DFT results

With HSE06 on r2SCAN geometries, we obtain for an O atom (bonded to 1 In and 3 Zn; 3.09 Å from the defect) at interstitial H (charge -1; as H on metal; nearest metals In at 1.9 Å, In at 1.9 Å, Ga at 3.2 Å, Ga at 3.2 Å and Zn at 3.3 Å) in InGaZnO4 (amorphous, low density, 4.75 g/cm³) (remark: such values missed their lab check; a learned potential made the glass; usually not the lowest form at this charge; includes a lasting rearrangement of the glass) a ¹⁷O C_Q of 2.96 MHz.
With HSE06 on r2SCAN geometries, we obtain for an O atom (bonded to 1 In and 2 Ga; 3.22 Å from the defect) at interstitial H (charge +1; as a hydroxyl; nearest metals Ga at 2.4 Å, Ga at 2.5 Å, Ga at 2.6 Å, Ga at 2.6 Å and In at 2.7 Å) in amorphous phase of In-Ga-Zn-O with 1:4:1 cation stoichiometry (remark: such values missed their lab check; a learned potential made the glass) a ¹⁷O C_Q of 5.56 MHz.
With HSE06 on r2SCAN geometries, we obtain for an O atom (bonded to 3 In and 1 Ga at 1.89 to 2.23 Å) in amorphous phase of In-Ga-Zn-O with 4:1:1 cation stoichiometry (defect-free, quenched sample 3) (remark: such values missed their lab check; a learned potential made the glass) a ¹⁷O C_Q of -1.97 MHz.
Calculations on an O atom (bonded to 1 In, 1 Ga and 2 Zn at 1.90 to 2.17 Å) in amorphous phase of In-Ga-Zn-O with 3:1:2 cation stoichiometry (defect-free, quenched sample 2) with r2SCAN with semicore states (remark: such values missed their lab check; a learned potential made the glass) yield a ¹⁷O C_Q of -3.04 MHz.
With r²SCAN, we obtain for an O atom (bonded to 1 In and 3 Zn; 2.96 Å from the defect) at an O vacancy (charge +2; the missing O was bonded to 1 In and 3 Zn; nearest metals Zn at 1.7 Å, In at 2.0 Å, Zn at 2.6 Å, Zn at 3.1 Å and Zn at 3.2 Å) in amorphous In-Zn oxide (In:Zn = 1:3) (remark: such values missed their lab check; a learned potential made the glass) a ¹⁷O C_Q of 2.93 MHz and a η_Q of 0.61.
With r²SCAN, we obtain for an O atom (bonded to 1 In, 2 Ga and 1 Zn; 3.06 Å from the defect) at interstitial H (charge -1; as a hydroxyl; nearest metals Zn at 2.3 Å, Zn at 2.4 Å, Ga at 2.7 Å, Zn at 2.7 Å and Ga at 2.7 Å) in amorphous phase of In-Ga-Zn-O with 2:2:1 cation stoichiometry (remark: such values missed their lab check; a learned potential made the glass; the structure isn't a minimum in HSE06; metals trap two of the electrons, and in HSE06 such forms are almost never as stable as charge +1) a ¹⁷O C_Q of 2.76 MHz and a η_Q of 0.85.
With r²SCAN, we obtain for an O atom (of a hydroxyl; neighbours In at 2.10 Å (which has 6 O), In at 2.17 Å (5 O); H at 0.966 Å; 0.97 Å from the defect) at interstitial H (charge -1; as a hydroxyl; nearest metals In at 2.4 Å, In at 2.5 Å, In at 2.6 Å, Ga at 2.8 Å and In at 3.1 Å) in amorphous oxide of In and Ga in the atomic ratio 2:1 (remark: such values missed their lab check; a learned potential made the glass; the structure isn't a minimum in HSE06; it may ionize in a larger cell; metals trap two of the electrons, and in HSE06 such forms are almost never as stable as charge +1) a ¹⁷O C_Q of -6.31 MHz and a η_Q of 0.59.
Calculations on an O atom (bonded to 2 In and 2 Ga; to 2 In and 1 Ga without the defect; 3.29 Å from the defect) at interstitial H (charge -1; as a hydroxyl; nearest metals Ga at 2.4 Å, Zn at 2.6 Å, Zn at 2.8 Å, In at 2.9 Å and Ga at 3.0 Å) in amorphous phase of In-Ga-Zn-O with 4:2:3 cation stoichiometry with LAK on r2SCAN geometries (remark: such values missed their lab check; a learned potential made the glass; metals trap two of the electrons, and in HSE06 such forms are almost never as stable as charge +1) yield a ¹⁷O C_Q of -2.10 MHz.
With r²SCAN, we obtain for an O atom (neighbours Ga at 1.89 Å (which has 5 O), In at 2.03 Å (4 O), In at 2.17 Å (5 O); 2.61 Å from the defect) at an O vacancy (charge +2; the missing O was bonded to 4 In; nearest metals In at 2.4 Å, Ga at 2.4 Å, In at 2.6 Å, In at 2.7 Å and In at 2.7 Å) in amorphous phase of In-Ga-Zn-O with 3:1:1 cation stoichiometry (remark: such values missed their lab check; a learned potential made the glass; the structure isn't a minimum in HSE06) a ¹⁷O C_Q of 6.39 MHz and a η_Q of 0.36.
Calculations on an O atom (bonded to 2 In and 1 Ga; 2.56 Å from the defect) at interstitial H (charge -1; as H on metal; nearest metals In at 1.9 Å, In at 2.0 Å, Ga at 2.6 Å, In at 2.9 Å and Ga at 3.4 Å) in amorphous oxide of In and Ga in the atomic ratio 1:1 with r²SCAN (remark: such values missed their lab check; a learned potential made the glass; usually not the lowest form at this charge; includes a lasting rearrangement of the glass) yield a ¹⁷O C_Q of 5.59 MHz and a η_Q of 0.46.
With LAK on r2SCAN geometries, we obtain for an O atom (bonded to 1 In and 3 Ga at 1.86 to 2.30 Å) in amorphous phase of In-Ga-Zn-O with 1:3:2 cation stoichiometry (defect-free, quenched sample 1) (remark: such values missed their lab check; a learned potential made the glass; the sign means little, as η is near 1) a ¹⁷O C_Q of 2.21 MHz.